Computed values

Q: What does hybrid DFT (HSE06) give for As on O's site in monoclinic ZrO2 [P21/c] (on the O site with 3 Zr neighbours at a mean 2.09 Å, net spin 1 μB at charge 0 and 0 μB at charge -1) (remark: it has rearranged away from the named sites; one charge is never the lowest (negative U))?
A: The (0/-1) defect level above the top of the valence band is 3.38 eV and the (0/-1) defect level below the bottom of the conduction band is 1.91 eV.

Q: What does optB88-vdW on rev-vdW-DF2 geometries give for an ordered monolayer of the carboxylic acid C13H23F3O2 (R-COOH → RCOO* + ½ H2, R = 12,12,12-trifluorododecyl) on clean iridium (111) surface (molecular coverage 3.93 nm⁻², 1 per periodic cell) (remark: this kind of calculation missed its lab check; such changes were mostly too negative; noisy by about 0.05 eV)?
A: The coating-induced work function change is -0.75 eV.

Q: What does hybrid DFT (HSE06) give for an O atom (bonded to 2 Si at 1.57 to 1.75 Å with an angle of 136°; 2.3 Å from the defect's centre; 3.1 Å into the amorphous SiO2 from the interface) at interstitial H (charge -1; 4.5 Å into the amorphous SiO2 from the interface) in a stack of Si0.75Ge0.25(001)/SiO2 heterostructure with the Si0.75Ge0.25 epitaxially strained to Si (remark: one small model of the interface; the alloy is an ordered stand-in)?
A: The IAO-derived net atomic charge q(O) in the ground state is -0.94 e.

Q: What does HSE06 ΔSCF give for an O atom (bonded to 2 Si at 1.62 to 1.66 Å with an angle of 137°; 3.0 Å from the defect's centre; 0.8 Å into the amorphous SiO2 from the Si0.75Ge0.25/SiO2 interface at the channel's lower face) at a Si dangling bond (backed by two Ge and one O) with added OH (charge 0; 0.4 Å into the amorphous SiO2 from the Si0.75Ge0.25/SiO2 interface at the channel's lower face) in a stack of HfO2/SiO2 on Si0.75Ge0.25(001) pseudomorphically strained to Si (remark: atoms' shifts narrowly missed their lab check; one small model of the interface; the alloy is an ordered stand-in)?
A: The O 1s core-electron binding energy (CEBE) minus its mean inside the amorphous SiO2 on the channel's top face without the defect is -0.50 eV.

Task: estimate the B2GP-PLYP-D3(BJ)//ωB97X-D3(BJ) result for the electron-attachment-induced fragmentation of an isolated Co(OAc)3 molecule into isomerized Co(OAc)2⁻ and OAc (remark: not checked against measurements; spin-contaminated).
Answer: 0 K thermochemical limit for the reaction 0.85 eV

Task: estimate the LAK on r2SCAN geometries result for an H atom (of a hydroxyl; nearest O at 0.986 and 1.80 Å; its O has Zn at 2.02 Å (which has 4 O), In at 2.21 Å (6 O), In at 2.42 Å (5 O)) at interstitial H (charge -1; as a hydroxyl; nearest metals Zn at 2.5 Å, Zn at 2.5 Å, Zn at 2.6 Å, Zn at 2.7 Å and In at 2.9 Å) in indium zinc oxide (amorphous, 1 In per 5 Zn) (remark: such values missed their lab check, which had only other elements; a learned potential made the glass; it may ionize in a larger cell; metals trap two of the electrons, and in HSE06 such forms are almost never as stable as charge +1; includes a lasting rearrangement of the glass).
Answer: electric quadrupole coupling constant C_Q of the ²H nucleus 0.231 MHz and asymmetry parameter η of the electric field gradient tensor 0.03

Q: What does optB86b-vdW on r2SCAN geometries give for palladium incorporated on the silicon sublattice in Ni3Si [Pm-3m] (element-rich limits at μi = μi(pure element) or where a vacancy formation energy reaches zero, other compounds neglected) (remark: not checked against measurements)?
A: The defect formation energy of dissolved Pd, Ni-rich chemical potentials, bulk Pd reference is 1.05 eV and the defect formation energy of dissolved Pd, Si-rich chemical potentials, bulk Pd reference is 2.85 eV.

Task: estimate the r2SCAN on r2SCAN+rVV10 geometries result for an I atom (in I3Si; bonded to Si) of reacted SiI4 (split into I3Si (on Hf and O) and I (on Hf)) on bare monoclinic HfO2(-111) (coverage 0.76 per nm²) (remark: other products may be lower).
Answer: net Bader charge of the iodine atom in the ground state -0.49 e, Bader charge of I with the core hole (hole charge included) 0.13 e and Bader electrons gained by the adsorbate upon core-hole creation (overestimates the charge transfer) 0.16

Task: estimate the r2SCAN+rVV10 result for polar orthorhombic (Pca21) HfO2 with Al on 12.5% of the cation sites and compensating vacancies on 3.12% of the O sites ((111) film at 0% biaxial strain, one quasi-random Hf28Al4O62 cell, uniform polarization reversal through the tetragonal structure) (remark: not checked against measurements; a more distorted form of the stress-free polar phase is lower; the tetragonal structure is distorted; the reversed state isn't stable).
Answer: barrier to reach the tetragonal phase 16.1 meV per formula unit

Task: estimate the LAK on r2SCAN geometries result for a Ga atom (bonded to 4 O at 1.81 to 1.91 Å) (the higher in coupling of 2 such) in amorphous In-Ga oxide (In:Ga = 1:2) (defect-free, quenched sample 4) (remark: such values missed their lab check; a learned potential made the glass).
Answer: ⁷¹Ga C_Q 18.9 MHz

Task: estimate the ωB97X-D3(BJ) result for gaseous ScPhCl2⁻ (doublet, rearranged, anion of: dichloro(phenyl)scandium).
Answer: charge on the Sc atom from Hirshfeld population analysis (HPA) 0.26 e, Hirshfeld charge per Cl atom -0.40 e, Hirshfeld Nα − Nβ for the Sc atom 0.93 and integrated spin density on each Cl atom (Hirshfeld partitioning) 0.02

Task: estimate the LAK on r2SCAN geometries result for an In atom (bonded to 5 O at 2.04 to 2.22 Å) in amorphous In-Zn oxide (In:Zn = 2:1) (defect-free, quenched sample 7) (remark: such values missed their lab check, which had only other elements; a learned potential made the glass).
Answer: C_Q (e²qQ/h) of ¹¹⁵In 174 MHz

Task: estimate the r2SCAN+rVV10 result for the band of the Si-O stretch of OH bonded to Si (3 modes per cell) at the reacting site before the step O-H* + SiMe3(NMe2) → O-SiMe3* + HNMe2 on α-quartz SiO2(0001) slab with geminal silanols at 9.7 per nm² (cell covering 1.4 square nanometres) (remark: not checked against measurements; less sure, as it couples to atoms that were held).
Answer: infrared intensity I⊥ (per cell, field perpendicular to the surface plane) 91 km/mol

Q: What does HISS give for interstitial Cl in amorphous In-Ga-Zn-O with an In:Ga:Zn atomic ratio of 1:3:6 (site where the -1 charge state is a chloride anion, Cl coordinated to one In at 2.55 Å and two Zn at 2.58 and 2.64 Å, EF at the conduction band edge, with respect to 1/2 Cl2) (remark: a learned potential made the glass; not checked against measurements; one site in one model)?
A: The E^f (q = -1) is -2.03 eV.

Q: What does r2SCAN with semicore states give for an In atom (bonded to 6 O at 2.09 to 2.34 Å) in amorphous multicomponent oxide with In, Ga and Zn cations in a mole ratio of 10:1:1 (defect-free, melt-quenched sample 5) (remark: such values missed their lab check, which had only other elements; a learned potential made the glass)?
A: The C_Q (e²qQ/h) of ¹¹⁵In is -174 MHz.

Task: estimate the r2SCAN+rVV10//rev-vdW-DF2 result for the surface reaction Ni(tmeda)Cl2(a) + Zn(a) → Ni(tmeda)Cl(a) + ZnCl(a) on a Ni(111) slab (tmeda: tetramethylethylenediamine) (remark: this method puts whole depositions too far uphill).
Answer: ΔrE for separately adsorbed species -0.82 eV

Q: What does DFT (r2SCAN) give for cleavage fracture on a (111) plane decorated with Nb_Co substitutional defects in CoSi2 [Fm-3m] (CaF2-type structure, Nb areal density 2.05 nm⁻² or 1 per 4 in-plane primitive cells, neutral supercell, cut between layers spaced 1.53 Å, Si outermost on both faces)?
A: The rigid-body separation energy E_sep at a crack opening of 0.25 Å is 0.379 J/m², the rigid-body separation energy E_sep at a crack opening of 0.45 Å is 0.935 J/m², the rigid-body separation energy E_sep at a crack opening of 0.65 Å is 1.493 J/m², the rigid-body separation energy E_sep at a crack opening of 0.9 Å is 2.069 J/m², the rigid-body separation energy E_sep at a crack opening of 1.4 Å is 2.758 J/m² and the rigid-body separation energy E_sep at a crack opening of 2.2 Å is 3.123 J/m².

Task: estimate the r2SCAN+rVV10 result for polar orthorhombic Hf0.5Zr0.5O2 (space group 29) with cation-site Gd at 12.5% and compensating O vacancies on 3.12% of the O sublattice (epitaxial constraint: polar phase (111), biaxial strain +2%, orientation of lowest energy for this phase, 1 SQS, Hf14Zr14Gd4O62) (remark: the best-oriented polar phase is strongly distorted).
Answer: effective coordination number of oxygen 3.3 and average bond length lav of O 2.156 Å

Task: estimate the HSE06 on r2SCAN geometries result for an O atom (bonded to 1 Ga and 2 Zn; 3.73 Å from the defect) at an O vacancy (charge +2; the missing O was bonded to 1 Ga and 2 Zn; nearest metals Zn at 2.0 Å, Ga at 2.0 Å, Zn at 2.2 Å, Ga at 3.2 Å and Zn at 3.2 Å) in gallium zinc oxide (amorphous, 1 Ga per 2 Zn) (remark: such values missed their lab check; a learned potential made the glass; includes a lasting rearrangement of the glass).
Answer: ¹⁷O quadrupolar coupling constant C_Q 5.60 MHz

Q: What does harmonic transition-state theory on RPBE//rev-vdW-DF2 give for the reaction CH3CH(CH3)OH* → CH3CH(CH2)OH* + H* on Mo(110) precovered with 2.3 (EtCp) per nm² (1.75 nm² cell) (remark: may be too fast, as any rise to the separated fragments isn't counted)?
A: The log10 γ (reaction probability per gas-phase collision with the surface, no blocking by the layer, 300 °C) is -22.4.

Q: What does rev-vdW-DF2 give for the cleavage of N2H4* into NH2NH* and H* on the (10-15) face of ruthenium predosed with 2.4 Me-amd per square nanometre (1.69 nm² cell, Me-amd: N,N'-dimethylacetamidinate) (remark: not checked against measurements)?
A: The ΔrE for separately adsorbed species is -0.32 eV.

Q: What does r2SCAN on HSE06 geometries give for chromium incorporated on the aluminum sublattice in corundum (Al2O3) (charge +2, spin 1/2, about C1 symmetry, nucleus: O with 1 Cr at 1.68 Å and 3 Al at 1.99 to 2.23 Å, 1.68 Å from the atom with the most spin) (remark: the sign means little, as η is near 1)?
A: The ¹⁷O CQ is 1.55 MHz.

Task: estimate the HISS result for an O monovacancy close to the am-SiO2/beta-Ga2O3(-201) heterointerface (β-Ga2O3 side of interface 1, 2.9 Å deep, site bound to 4 Ga atoms) (remark: one site in one model; a metastable level in HSE06; not converged with the cell's size; the same calculation in HSE06 missed its lab check).
Answer: E(+2/+1) − EV(β-Ga2O3) 4.17 eV and E(-1/-2) − EV(β-Ga2O3) 3.88 eV

Q: What does BEEF-vdW on rev-vdW-DF2 geometries give for an ordered monolayer of the carboxylic acid C9H18O2 (R-COOH → RCOO* + H*, R = octyl, H* on a surface anion) on pristine anatase TiO2(101) (molecular coverage 3.45 nm⁻², 2 per periodic cell) (remark: this kind of calculation missed its lab check; such changes were mostly too negative)?
A: The vacuum level shift ΔE_vac on coating, excluding band bending is -1.15 eV.

Q: What does optB88-vdW//rev-vdW-DF2 give for SiH3SiH2SiH2* on TaSi2(10-12) (Si-terminated) with 6.5 I per nm² pre-adsorbed (1.53 nm² of surface per periodic cell) (remark: the same calculation in rev-vdW-DF2 missed its lab check on clean surfaces; an adsorbed state may be short-lived; the search may have missed a lower arrangement of the layer)?
A: The formation energy w.r.t. SiH4(g) + H2(g) is 0.71 eV and the adsorption energy difference from the bare surface (positive if weaker) is 2.05 eV.

Q: What does r2SCAN molecular dynamics give for the recoil ejection of TiO from the surface of clean TiN(100) after replacing N with 2 O at 5.6 nm⁻² (Ti at z_top − 1.77 Å (z_top = highest atom), TiO kicked as one unit along the outward normal with its shared ligands, bonded to the surface via 3 Ti-N, 2 Ti-O and 1 O-Ti, A = 0.71 nm², T = 0 K) (remark: not checked against measurements; it probably has to squeeze past another atom; the threshold for a recoil of one of its atoms alone could be quite different)?
A: The threshold recoil energy is 13.6 eV and the recoil threshold energy normalised by the frozen-atom removal energy is 1.47.

Q: What does HSE06 on r2SCAN geometries give for cubic SrTiO3 (Pm-3m) with Hf at 6.25% of the Ti positions and a dopant density of 1.0 × 10²¹ /cm³ (neutral dopants on a regular lattice, r2SCAN cell of the dopant-free crystal, SOC off) (remark: not checked against measurements; forms that distort the whole host were lower)?
A: The electron–dopant scattering potential (rms matrix element × cell volume) for states 0.80 Å⁻¹ apart and 0.09 eV from the band edge is 75 eV Å³.

Task: estimate the r2SCAN+rVV10 on rescaled r2SCAN geometries result for boron interstitial migration in MoSi2 [I4/mmm] (remark: not checked against measurements).
Answer: Em (3D diffusion, without ZPE) 2.75 eV and Em for 3D diffusion (incl. r2SCAN ZPE) 2.70 eV

Task: estimate the DFT (r2SCAN) result for nitrogen incorporated on the oxygen sublattice paired with indium incorporated on the tin sublattice in alpha-SnO [P4/nmm] (defect charge -1, Cs point symmetry).
Answer: average distance between the defect N atom and 3 neighboring Sn atoms 2.151 Å and net integrated spin magnetization 1 μ_B

Task: estimate the DFT (r2SCAN) result for a Ga atom (bonded to 4 O; 2.54 Å from the defect) at an O vacancy (charge +2; the missing O was bonded to 1 In, 1 Ga and 2 Zn; nearest metals Ga at 2.5 Å, In at 2.6 Å, Zn at 2.6 Å, Zn at 3.4 Å and Ga at 3.5 Å) in amorphous multicomponent oxide with In, Ga and Zn cations in a mole ratio of 1:2:1 (remark: such values missed their lab check; a learned potential made the glass; the sign means little, as η is near 1).
Answer: ⁷¹Ga C_Q 27.1 MHz and asymmetry parameter η of the electric field gradient tensor 0.92

Q: What does ωB97X-D3(BJ) give for the reactant complex of the gas-phase ligand exchange Rh(Me-amd)(CO)2 + Al(CH3)3 → Rh(CH3)(CO)2 + Al(Me-amd)(CH3)2 (singlet; Me-amd: N,N'-dimethylacetamidinate)?
A: The r(Al–N) for the bond made in the reaction is 2.06 Å and the Al-N MBO (bond formed on reaction) is 0.38.

Q: What does TASK on r2SCAN geometries give for Sb_Mg-doped MgZnO2 (Pmc2_1, 3.12% of Mg sites, 6.6×10^20 cm^-3) (ordered-alloy model without spin-orbit coupling, periodic arrangement of neutral dopant atoms, undoped bulk r2SCAN cell dimensions) (remark: not checked against measurements)?
A: The Fermi level relative to the conduction band minimum of the undoped host at the same electron concentration with a jellium background is 0.691 eV.